{"formula": "Ta2Rh3Pd3", "sg": "Pmmm", "xc": "r2SCAN meta-GGA", "nearest-neighbour Ta–Rh distance [Å]": 2.70, "nearest-neighbour Rh–Pd distance [Å]": 2.73, "first-neighbor distance r(Pd–Pd) [Å]": 2.74}